Simulation summary

ZrZnGa2 in #123 by DFT (r2SCAN) => compression modulus 112 GPa
Sr4ZrO6 in #167 by DFT (r2SCAN) => κL along the highest-κ direction at 300 K (r2SCAN, BTE) 3.86 W/m·K
KLiTiF6 in #149 by TASK => calculated min. direct gap minus Eg (TASK mGGA) 0.01 eV
MgCdTeSe in #160 by a fit to the RPA's screening (on r²SCAN's bands) => reciprocal screening length 1.13 Å⁻¹